{"formula": "ruthenium metal", "sg": "P63/mmc, no. 194", "case": "Hf randomly substituted for Ru, 3.1 per 100 lattice sites", "xc": "PBEsol", "typical nearest-neighbour Hf–Hf separation [Å]": 3.71, "typical nearest-neighbor distance from Hf to Ru [Å]": 2.68, "typical nearest-neighbour Ru–Ru separation [Å]": 2.61}